Calculated properties

We ran PBEsol on HSE06 geometries on an Y-on-Zr substitution adjacent to a La-on-Hf substitution (Y<sub>Zr</sub>–La<sub>Hf</sub>) in ordered Hf<sub>0.5</sub>Zr<sub>0.5</sub>O<sub>2</sub> in Pc (polar orthorhombic phase, Hf and Zr in alternate (001) planes, charge -1, spin 1/2, about C1 symmetry, nucleus: Hf with 7 O at 2.07 to 2.20 Å, 2.13 Å from the atom with the most spin) (remark: this charge is never the stable one; the defect's images may have set the spin's place) and found that its N↑ − N↓ in the atom's Voronoi cell is -0.006 electrons.
We ran r²SCAN+rVV10 on one NH3 molecule in borosilicate glass with four B to 15 Si (modelled as Si30B8O72) (at one cell's bottleneck, in a ring of 7 Si, 1 B and 8 O atoms, centred 1.77 Å from the nearest atom of the undisturbed glass, closest contact H to O 2.14 Å, at the transition state) (remark: the glass is a bond-switching model; a lower path may be missing) and found that its atoms-in-molecules (AIM) net molecular charge is 0.03 e, its longest intramolecular bond length is 1.020 Å, its maximum atomic displacement of the glass is 1.05 Å and its strain energy E<sub>strain</sub> of the host glass is 0.45 eV.
We ran r²SCAN-D4//ωB97X-D3(BJ) on the metathesis reaction In(CH<sub>3</sub>)<sub>3</sub> + GeH<sub>4</sub> → InH(CH<sub>3</sub>)<sub>2</sub> + GeH<sub>3</sub>CH<sub>3</sub> in the gas phase (remark: not checked against measurements) and found that its 298 K reaction enthalpy is -8.0 kJ mol⁻¹.
When a H interstitial defect adjacent to an Y-on-Hf substitution (H<sub>i</sub>–Y<sub>Hf</sub>) in monoclinic hafnium oxide (total magnetic moment 0 μB for q = 0 and 1 μB for q = -1) is calculated with DFT-r2SCAN (remark: one charge is never the lowest (negative U); one charge would lose its carrier to a band; from an extrapolated curve; such values missed their lab check), the Franck–Condon shift d<sub>FC</sub> in charge state -1, from the geometry of charge state 0 is 0.66 eV and the S<sub>HR</sub> in charge state -1, from the geometry of charge state 0 is 20.
We ran HSE06-D3(BJ)//r²SCAN+rVV10 on the reaction La(acnac)* + 2 Cl* → La vacancy + LaCl2(acnac)(g) (acnac = 4-iminopent-2-en-2-olate) at a top La atom (originally bonded to 8 Cl) on LaCl<sub>3</sub> (10-10) surface (1.96 nm² supercell) (remark: not checked against measurements) and found that its etch product desorption energy is 4.81 eV.
When the Co-O pair (Co on Cu's site and interstitial O) in Cu in Fm-3m (108-site supercell, 4.04 Å apart, sharing 1 host neighbour, O beside 6 Cu) is calculated with DFT-r2SCAN (remark: a lower filling of the d orbitals may be missing), the μ(Co) is 1.87 μ_B and the μ(O) is 0.00 μ_B.
When RP Sr<sub>4</sub>Zr<sub>3</sub>O<sub>10</sub> (monodomain epitaxial (001) film, misfit strain -2%, P21/c symmetry, a ≤ b in the ideal RP setting, at 0 K and constant strain) is calculated with r²SCAN+rVV10 with PBEsol's Born charges and ε∞ (remark: not checked against measurements; the Ruddlesden-Popper cell can't hold tilts that may lower it), the orientationally averaged static dielectric constant is 28.3, the static relative permittivity along the film normal is 22.7, the static ε<sub>r</sub> (E ∥ a) is 31.0, the static relative permittivity along the b axis is 31.0 and the static permittivity ε<sub>c</sub> is 22.7.
When the reaction of H<sub>3</sub>PO<sub>4</sub> with Hf(OH)F<sub>2</sub>–OHf(OH)<sub>3</sub> (model compound for HfO<sub>2</sub>) that cleaves the Hf–O linkage in aqueous solution (3 additional explicit water molecules, 1 M etchant, pathway in which the metal first binds the incoming group) is calculated with ωB97M-V/C-PCM//B3LYP-D4 (remark: this method missed its lab check; the metal has fewer neighbors than in many solids, so may react far more easily than its film; the metal may hold too few waters; ωB97M-V's barriers on metals are below measured ones; forms with a further bridge, which can be much lower, were left out), the overall free-energy barrier ΔG‡ (25 °C, largest climb from the reactants or any earlier minimum, even an off-pathway one) is 94.3 kJ mol⁻¹ and the log10 of the pseudo-first-order Eyring rate constant per bond in s⁻¹ at 25 °C and 1 mol/L etchant is -3.7.
We ran harmonic transition-state theory on r²SCAN+rVV10//rev-vdW-DF2 on the surface reaction MoOCl<sub>4</sub>_ad → MoOCl<sub>3</sub>_ad + Cl_ad on Si-terminated Mo<sub>3</sub>Si(110) in the presence of 5.2 coadsorbed I per nm² (supercell area of 1.35 nm²) (remark: the same calculation in rev-vdW-DF2 missed its lab check on clean surfaces' barriers; only an estimate, as no saddle converged; may be too fast, as any rise to the separated fragments isn't counted) and found that its log₁₀ of the forward rate constant k<sub>f</sub> (s⁻¹) at 200 °C is 7.4, its log₁₀ of the forward rate constant k<sub>f</sub> (s⁻¹) at 300 °C is 8.3 and its log₁₀ of the forward rate constant k<sub>f</sub> (s⁻¹) at 400 °C is 8.9.
When the etch step (*N)2Si(OH)2 + H2O(g) → (*N)Si(OH)3 + *NH (H2O breaking the Si-N back bond, with a neighbouring group of the surface as the proton's relay; once the site has reacted with 1 H2O) on β-Si<sub>3</sub>N<sub>4</sub>(10-10) surface with 4.5 NH<sub>2</sub> groups and 4.5 NH groups per nm² (cell area 1.32 nm²) is calculated with transition-state theory on HSE06-D3(BJ)//r²SCAN+rVV10 with a CCSD(T) cluster correction (remark: r2SCAN+rVV10 missed its lab check on barriers), the log₁₀[r(1 Torr, 25 °C)/s⁻¹] for reaction from the gas phase (r per free site) is -22.1, the log₁₀[r(1 Torr, 250 °C)/s⁻¹] for reaction from the gas phase (r per free site) is -11.6, the log₁₀[r(1 Torr, 600 °C)/s⁻¹] for reaction from the gas phase (r per free site) is -5.9, the log₁₀[k(25 °C)/s⁻¹] for reaction from the adsorbed complex is -21.1, the log₁₀[k(250 °C)/s⁻¹] for reaction from the adsorbed complex is -6.8 and the log₁₀[k(600 °C)/s⁻¹] for reaction from the adsorbed complex is 0.8.
When a substitutional Mo dopant (Mo<sub>Si</sub>) in c-silicon (q = -1, spin S = 1/2) is calculated with DFT-HSE06 (remark: from a small supercell, whose images affect the defect strongly; the force constants are rough), the on-site force constant of Mo along the softest direction is 14.6 eV/Å², the intermediate principal value of the onsite force-constant tensor Φ<sub>ii</sub> of the molybdenum atom is 16.7 eV/Å² and the on-site force constant of Mo along the stiffest direction is 16.7 eV/Å².
We ran BEEF-vdW on rescaled rev-vdW-DF2 geometries on one Mo atom filling a single Ni vacancy 4.3 Å beneath the Al-terminated (100) facet of NiAl (remark: the same calculation in rev-vdW-DF2 missed its lab check on pure metals; the clean slab may be magnetic) and found that its incorporation energy of Mo in place of Ni with respect to crystalline Mo and ferromagnetic crystalline Ni is 1.83 eV.